With r²SCAN, we obtain for CaRhP2O7 (Imma) a mean Bader effective charge QB of Ca of 1.70 e, a mean Bader effective charge QB of Rh of 1.00 e, a mean Bader effective charge QB of P of 3.87 e and a mean Bader effective charge QB of O of -1.49 e.